DFT results

## ZnSc2PbO6 (P-6m2)
WC results
remark: doubtful
average DOS within approximately ±0.2 eV of the Fermi level: 0.118 states/eV per atom

## Co<sub>3</sub>IrRu<sub>2</sub>Ta<sub>2</sub> (C2/m, monoclinic), biaxial ε<sub>∥</sub> = -1.5%, (001) plane
GGA-PBEsol results
atomic volume: 12.9 Å³ per atom

## WC-type NNb, biaxial ε<sub>∥</sub> = -0.5%, (0001) plane
PET-MAD-S 1.6 (machine-learned potential) results
E<sub>strained</sub> − E<sub>unstrained</sub>: 0.984 meV atom⁻¹
average in-plane stress (tensile positive): -2.888 GPa

## Mg<sub>3</sub>O<sub>4</sub>Zn (Pm-3m, cubic), at a pressure of 5 GPa
HSE06@PBE results
theoretical band gap: 4.41 eV

## Bi<sub>2</sub>NbO<sub>8</sub>Ta (Pm, monoclinic), -3% uniaxial deformation along [100]
PBE0@PBE results
theoretical band gap: 4.10 eV

## Ge<sub>2</sub>HfSi<sub>2</sub>Ti<sub>3</sub> (Pm, monoclinic), +2% uniaxial deformation along [100]
PET-OMAD-S (machine-learned potential) results
atomic volume: 15.8 Å³ per atom

## O<sub>8</sub>SiSn<sub>3</sub> (Cmmm, orthorhombic), biaxial ε<sub>∥</sub> = +3%, (100) plane
PBE+D3(BJ) results
remark: doubtful: the gap is so narrow that the bands may be inverted
m<sub>e</sub>*: 0.13 mₑ

## NV (P6<sub>3</sub>mc, hexagonal)
revPBE results
formation energy from the elements: -0.89 eV per atom
experimental value: NV (Fm-3m): formation enthalpy -52 kcal/mol (298 K)

## N<sub>2</sub>NbV (P3m1, trigonal)
MACE-MPA-0 (machine-learned potential) results
remark: doubtful: it relaxed to a cell whose proportions differ from the given one's by over 8%
formation energy from the elements: -0.85 eV per atom

## Ni4MgGe (P-6m2), at 5 GPa
GGA-PBEsol results
a: 4.009 Å
c-axis length: 4.915 Å
mass per unit volume: 8.049 g/cc
mean nearest-neighbor separation: 2.353 Å
minimum distance from Mg to its nearest neighbors: 2.315 Å
longest Mg–X distance (X = first-shell neighbor): 2.628 Å

## K2Sn2Se5 (C2/c)
mBJ+SOC results
m<sub>e</sub>*: 0.35 mₑ

## ST12 Ge, +2.4% [110] uniaxial strain, lateral dimensions fixed
GFN1-xTB (tight binding) results
E<sub>strained</sub> − E<sub>unstrained</sub>: 4.567 meV atom⁻¹
uniaxial stress σ (positive in tension): 2.672 GPa

## O<sub>3</sub>Sb<sub>2</sub> (P-3m1, trigonal)
GGA-PBEsol results
remark: doubtful
average electronic part of the relative permittivity: 11.42
mean long-wavelength refractive index: 3.380
experimental value: O3Sb2 (phase not stated): refractive index 2 (powder, pigment)

## Mo<sub>2</sub>Te<sub>8</sub>TiV (Pm, monoclinic), biaxial ε<sub>∥</sub> = -1.2%, (001) plane
PBE+D3(BJ) results
average DOS within approximately ±0.4 eV of the Fermi level: 0.505 states/eV per atom
E<sub>strained</sub> − E<sub>unstrained</sub>: 3.191 meV atom⁻¹
average in-plane stress (tensile positive): -1.782 GPa

## B<sub>4</sub>Cr<sub>2</sub>Re<sub>9</sub>V (Amm2, orthorhombic)
GGA-PBE results
atomic volume: 12.1 Å³ per atom

## Ge<sub>2</sub>Nb (I4/mmm, tetragonal), at a pressure of 3 GPa
GGA-PBEsol results
wavenumber of the lowest-lying optical phonon at the Brillouin zone centre (negative if imaginary): 172.4 cm⁻¹